HSE06 predicts that Au at a substitutional site neighboring In at a substitutional site in diamond cubic silicon in Fd-3m, #227 (lowest-energy configuration for each charge state) has a lowest principal value of the elastic dipole (positive if it expands the crystal) (charge +1, Fermi level at the valence band top) of 3.7 eV, a middle principal value of the elastic dipole (positive if it expands the crystal) (charge +1, Fermi level at the valence band top) of 7.2 eV and a highest principal value of the elastic dipole (positive if it expands the crystal) (charge +1, Fermi level at the valence band top) of 15.4 eV. r2SCAN gives Ge incorporated on the Si sublattice neighboring P incorporated on the Si sublattice in beta-silicon nitride in P63/m, #176 (lowest-energy configuration for each charge state) (remark: not checked against measurements) a lowest principal value of the elastic dipole (positive if it expands the crystal) (charge -1, Fermi level at the valence band top) of 1.2 eV, a middle principal value of the elastic dipole (positive if it expands the crystal) (charge -1, Fermi level at the valence band top) of 10.0 eV and a highest principal value of the elastic dipole (positive if it expands the crystal) (charge -1, Fermi level at the valence band top) of 17.2 eV.